First-principles data

Formula & Space group & Functional & Cohesive energy [eV per atom] \\
\hline
CoLaGe$_3$ & I4mm & r²SCAN+rVV10 & 4.88 \\